Calculated properties

Formula & Symmetry & Case & Functional & Remark & Result \\
\hline
amorphous In-Ga-Zn-O (In:Ga:Zn = 3:1:2) & - & O atom (bonded to 2 In and 1 Ga; 3.03 Å from the defect) at an O vacancy holding one H (charge +1; as H on metal; the missing O was bonded to 2 In and 1 Ga; nearest metals Ga at 1.8 Å, In at 2.2 Å, In at 2.4 Å, Ga at 3.4 Å and Zn at 3.5 Å) & HSE06 on r²SCAN geometries & such values missed their lab check; a learned potential made the glass & oxygen-17 quadrupolar coupling C_Q 5.33 MHz \\
gas-phase protolysis Ir(acac)(CO)2 + HCl → IrCl(CO)2 + Hacac & - & Hacac: acetylacetone (enol), acac: acetylacetonate & ωB97X-D3(BJ) & - & new Ir–Cl bond length in the first product 2.23 Å; Mayer bond index for the Ir-Cl bond formed in the first product 0.98; net atomic charge of Ir in the first product by Hirshfeld partitioning 0.11 e; interatomic distance R(H-O) of the newly created bond in the second product 1.01 Å; Mayer bond order (MBO) of the newly formed H–O bond in the second product 0.86 \\
the reaction HCl* + O* → OH* + Cl* on Rh(111) & - & - & harmonic transition-state theory on r²SCAN+rVV10//rev-vdW-DF2 & the same calculation in rev-vdW-DF2 missed its lab check on barriers; no saddle, as the path falls straight to the products; the slab's lower magnetic state isn't used & log₁₀(k$_1$/s⁻¹), forward step, per site with θ = 1 for each adsorbed reactant, T = 200 °C 11.9; log₁₀(k$_1$/s⁻¹), forward step, per site with θ = 1 for each adsorbed reactant, T = 300 °C 11.8; log₁₀(k$_1$/s⁻¹), forward step, per site with θ = 1 for each adsorbed reactant, T = 400 °C 11.7; log10 of the reverse rate constant in s⁻¹ at 300 °C, per site at unit coverages 1.4 \\
NiO(100), starting from the clean surface, with 2.9 O per nm² each exchanged for 2 Cl & - & 1.38 nm² supercell & rev-vdW-DF2//r²SCAN+rVV10 & a rebuilt layer, which a real surface needn't reach & shift of the vacuum level from the unmodified surface, relative to the potential deep in the slab 1.38 eV \\
Si$_{36}$N$_{22}$C$_{28}$H$_{54}$ model of a-SiCN:H at 39 at% H & - & reaction Si-CH3 + HF → Si-F + CH4 of one molecule with one Si-CH3 bond, for one 1.85 Å Si–C bond selected for low product energy, attacked Si coordinated by 2 N and 2 C, leaving C by 3 H and 1 Si, at 108°, 110° and 114° to the breaking bond & PBE0-D3(BJ) on r²SCAN+rVV10 geometries & the glass is a bond-switching model & calculated zone-center band gap of the bare supercell before adding the molecule 5.67 eV; calculated cell bandgap at the Γ point with the molecule adjacent, prior to reaction 5.64 eV; calculated supercell band gap at Γ in the product state 5.68 eV \\
zinc oxide & - & Cu$_{\mathrm{Zn}}$-F$_{\mathrm{O}}$ associate, charge +1, Cs symmetry, atom: the defect's F, with 3 Zn and 1 Cu as neighbours & r²SCAN & - & on-site IFC along the stiffest principal axis (rest of the lattice fixed) 6.07 eV/Å²; intermediate principal value of the onsite force-constant tensor Φ$_{ii}$ (all other atoms clamped) 5.85 eV/Å²; lowest eigenvalue of the single-atom Hessian (all other atoms frozen) 2.74 eV/Å² \\
monoclinic HfO2 & P21/c & vacancy of Hf, charge -3, spin 1/2, about C1 symmetry, nucleus: Hf with 7 O at 2.06 to 2.22 Å, 3.17 Å from the atom with the most spin & PBEsol on HSE06 geometries & this charge is never the stable one & net unpaired spin inside the atomic Voronoi polyhedron -0.002 electrons \\
cation-anion co-doped Hf$_{0.5}$Zr$_{0.5}$O$_2$ (Gd on 3.12% of metal sites, F on 1.56% of anion sites) in the antipolar orthorhombic Pbca phase & - & stress-free, Zr$_{16}$Hf$_{15}$GdO$_{63}$F SQS supercell, one configuration & DFT-LDA & not checked against measurements & shortest lattice parameter of the pseudocubic cell 4.981 Å; middle pseudocubic lattice parameter 5.032 Å; pseudocubic long-axis length 5.203 Å \\
O-site Cl dopant in amorphous InGaZnO (In/Ga/Zn = 3/2/1) & - & O site originally coordinated by Ga (1.84 Å) and two In (2.08, 2.11 Å), E$_F$ at the CBM, referenced to ½Cl$_2$ and ½O$_2$ & r²SCAN & a learned potential made the glass; not checked against measurements; one site in one model & charged-state formation energy (q = +1) 1.66 eV \\
process CHClBrI(g) + e⁻ → CHBrI(g) + Cl⁺(g) + 2e⁻ & - & - & PBE0-D3(BJ)//ωB97X-D3(BJ) & - & thermochemical threshold at 0 K 16.06 eV \\
Pd in the symmetric tilt Σ3(111)/[1$\bar{1}$0] GB of fcc Cu & - & solute on the Cu site 2.1 Å away from the interface plane, boundary area of 0.66 nm² per solute atom & r²SCAN & this method missed its lab check & solute segregation energy, referenced to a substitutional site in bulk Cu (negative values favour segregation) 0.02 eV \\
gaseous GaHF2 & - & name: difluorohydridogallium & ωB97X-D3(BJ) & - & ZPE correction 0.298 eV \\
Ni-doped monoclinic HfO$_2$ (P21/c) with Ni on 6.25% of cation sites and charge-compensating vacancies on 3.12% of O sites & - & stress-free, Hf$_{30}$Ni$_2$O$_{62}$ SQS supercell, one configuration & r²SCAN+rVV10 & - & ECN(Ni) 5.3; average first-shell bond length of Ni 2.050 Å; ECN(Hf) 6.6; average first-shell bond length of Hf 2.118 Å; ECN(O) 3.4; average first-shell bond length of O 2.116 Å \\
amorphous In-Ga-Zn-O (In:Ga:Zn = 5:1:3) & - & O atom (neighbours Ga at 1.84 Å (which has 4 O), In at 2.09 Å (5 O), In at 2.14 Å (6 O)), pristine structure from quench run 2 & r²SCAN & not checked against measurements; a learned potential made the glass & ΔE$_B$(O 1s, initial state) with respect to the pristine-film O average 0.13 eV \\
neutral loss of AsH$_3$ on electron ionization of gaseous AlH(AsH$_3$) (products: AlH⁺ + AsH$_3$ + 2 e⁻) & - & - & r²SCAN-D4//ωB97X-D3(BJ) & not checked against measurements; the neutral has a lower form & thermochemical threshold at 0 K 8.28 eV \\
gaseous VO2(OH) & - & name: hydroxodioxovanadium & ωB97M-V//ωB97X-D3(BJ) & not checked against measurements; the double hybrid and the other functionals disagree & vertical ionization energy 11.28 eV; adiabatic IP 10.67 eV \\
CH$_2$NC* + O* → CHNC* + OH* step on the (111) surface of Ni & - & - & rev-vdW-DF2 & not checked against measurements & Δ$_r$E for separately adsorbed species 0.37 eV \\
alpha-alumina & R$\bar{3}$c & W$_{\mathrm{i}}$ defect, charge 0, atom: Al with 6 O at 1.82 to 2.04 Å, 4.7 Å from the defect & PBEsol ΔSCF on r²SCAN geometries & such values missed their lab check, which had only other elements & Al 2p BE shift vs. pristine crystal 0.34 eV \\
cobalt thermal ALD on the Co(0001) surface by alternating Co$_2$(CO)$_8$ and H$_2$O pulses & - & doses: 10 Pa for 2 s then 100 Pa for 10 s, with 5 s purges & a mean-field microkinetic model on rev-vdW-DF2 (worse than guessing on published processes) & this model missed its lab check; may miss an oxide, with no Hubbard U; the model has no sink for the precursor's carbon, so any that stays limits growth; unlimited, CVD-like growth from an endless supply of gas & net Co GPC at 100 °C 28 atoms/nm²; net Co GPC at 200 °C 19000 atoms/nm² \\
amorphous In-Ga-Zn-O (In:Ga:Zn = 1:3:6) & - & H atom (neighbours Zn at 1.67 Å (which has 3 O), Zn at 1.74 Å (3 O); nearest O at 2.83 and 2.88 Å) at an O vacancy holding one H (charge +1; as H on metal; the missing O was bonded to 1 Ga and 3 Zn; nearest metals Zn at 1.8 Å, Zn at 1.9 Å, Zn at 2.3 Å, Ga at 2.8 Å and Zn at 3.3 Å) & HSE06 on r²SCAN geometries & such values missed their lab check, which had only other elements; a learned potential made the glass & ²H QCC (C_Q) 0.050 MHz; EFG asymmetry parameter η 0.71 \\
the reaction cyclo[CH(SiI2)CHCHCHCH]* → (Cp)* + SiI2* on Ru/Si-terminated CsCl-type RuSi(110) & - & - & rev-vdW-DF2 & - & Si–C distance in the transition state, breaking bond 2.83 Å; imaginary frequency of the transition state (magnitude, rigid slab) 89 cm^-1; net QTAIM charge on the adsorbate in the transition state -0.07 e; zero-point energy correction to the forward activation energy -0.05 eV \\
isolated neutral Ca–Sb diatomic system & - & most stable electronic state found, E = 0 for the dissociated atoms & scalar-relativistic MP2 & not checked against measurements & interatomic potential at 0.6 Å 1030.7 eV; interatomic potential at 0.7 Å 607.9 eV; interatomic potential at 0.8 Å 380.8 eV; interatomic potential at 0.9 Å 251.3 eV; interatomic potential at 1 Å 171.3 eV; interatomic potential at 1.1 Å 118.0 eV \\
Si(110), with one H on each top Si atom & - & etch step (*Si)(*SiH)SiF2 + HF(g) + NH3(g) → (*SiH)SiF3 + *SiH + NH3(g) (HF breaking the Si-Si back bond, with NH3 as the proton's relay; once the site has reacted with 1 HF), 1.25 nm² cell & HSE06-D3(BJ)//r²SCAN+rVV10 with a ωB97M-V cluster correction & r2SCAN+rVV10 missed its lab check on barriers & activation barrier (from an intermediate) 0.12 eV; TS energy relative to isolated reactants -0.83 eV; activation energy of the reverse reaction starting from the adsorbed products 1.43 eV; overall barrier height (greatest energy of any state above any preceding one, desorption steps included) 0.24 eV \\
metathesis reaction BCl$_3$ + AlH(CH$_3$)$_2$ → BHCl$_2$ + Al(CH$_3$)$_2$Cl in the gas phase & - & - & transition-state theory with Eckart tunneling on ωB97M-V//ωB97X-D3(BJ) & not checked against measurements; in ωB97M-V at 300 °C it's limited by collisions, so only an upper bound; overstated, as the saddle lies below the reactants & log10 of the reaction efficiency k/k$_{coll}$ at 100 °C in the high-pressure limit 0.0; log10 of the reaction efficiency k/k$_{coll}$ at 200 °C in the high-pressure limit 0.0; log10 of the reaction efficiency k/k$_{coll}$ at 300 °C in the high-pressure limit 0.0; log10 of the reaction efficiency k/k$_{coll}$ at 400 °C in the high-pressure limit 0.0 \\
the aqueous conversion of [Ce(HO2)2(H2O)5]⁺ (distorted tricapped trigonal prismatic, doublet, ligand bound by 2 O and 2 OH, protonated at coordinated O ×2) to [Ce(HO2)2(H2O)4]⁺ (square antiprismatic, doublet, ligand bound by 2 O and 2 OH, protonated at coordinated O ×2) & - & balanced by liquid water; ligand, in any protonation state: peroxide & PBE0-D3(BJ)/SMD//B3LYP-D4 with no outer waters & not checked against measurements & standard Gibbs energy change at 25 °C -13.6 kJ mol⁻¹ \\
As-doped 4H-SiC (P6₃mc, 1.3×10²¹ cm⁻³, 2.78% of Si sites substituted) & - & neutral dopant in a periodic supercell, quasi-cubic site with 4 C neighbors, undoped r2SCAN lattice parameters, 3m site symmetry, without SOC & HSE06 on r²SCAN geometries & not checked against measurements; another form is close in energy, and other methods may prefer it & Fermi level relative to the conduction band minimum in the rigid-band model of the undoped host with the same number of electrons 0.377 eV; D(E$_F$) for rigid bands of the pure host at matched electron density 7.6e+21 per eV per cm³ \\
H-covered GaN(0001) & - & reaction H* + H* → H2(g) (recombinative desorption) at two neighbouring top atoms (Sc-H and Ga-H), H on three top atoms in four, 1.05 nm² cell & rev-vdW-DF2//r²SCAN+rVV10 & r2SCAN+rVV10 missed its lab check on barriers & activation energy 0.87 eV; reverse reaction barrier relative to the adsorbed product state 0.33 eV; overall kinetic barrier for reaction and desorption (largest cumulative climb between any state and a later one) 0.87 eV \\
a-InGaZnO$_4$ (6.9 OH/nm²) & - & surface Ga atom (bonded to 4 O; 4.6 Å below the adsorbate-free surface's top heavy atom) beside the adsorbed product of the step O-H* + O-Mg(C5H5)* → (O)2Mg* + CpH (earlier: MgCp2 binds at O-H and loses Cp as CpH), adsorption density 0.86 nm⁻² & r²SCAN+rVV10 & one small patch, and a learned potential made the glass; the surface is metastable, as it has a lower form; the product may have lower forms & Ga-O bond length (min) 1.85 Å; length of the longest gallium–oxygen bond 1.99 Å \\
trimolybdenum silicide & Pm$\bar{3}$n & off-center F_Si & r²SCAN & - & point-defect relaxation volume from a 216-site supercell calculation 1.3 Å3; minimum interatomic distance between the defect atom and Mo 2.16 Å; off-centre displacement of the F defect atom from its site 0.85 Å; net atomic charge of the F defect atom from Bader analysis -0.78 e \\
bcc Mo Σ5 (310)[001] symmetrical tilt grain boundary with Mg impurity & - & 0.78 nm² per solute atom & r²SCAN & only its sign was checked against measurements & Rice-Wang change in work of separation per solute atom, solute at its most stable site on either fracture surface (negative if embrittling) -1.91 eV; work of separation with solute minus that without, per area (solute at the most stable site of either fracture surface) -0.39 J/m2 \\
amorphous In-Ga-Zn-O (In:Ga:Zn = 5:1:6) & - & O atom (bonded to 2 In and 2 Zn; 3.11 Å from the defect) at interstitial H (charge +1; as a hydroxyl; nearest metals Zn at 2.4 Å, Zn at 2.6 Å, In at 2.7 Å, In at 2.9 Å and Zn at 3.0 Å) & r²SCAN & such values missed their lab check; a learned potential made the glass & oxygen-17 quadrupolar coupling C_Q -2.51 MHz; EFG asymmetry parameter η 0.77 \\
isolated Cu adatom on Ru(0001) whose top layer contains Al at a fraction of 1/4 & - & - & r²SCAN+rVV10 & not checked against measurements; the slab's magnetism may be an artefact; the added element's arrangement is assumed & lowest hopping diffusion barrier 0.314 eV \\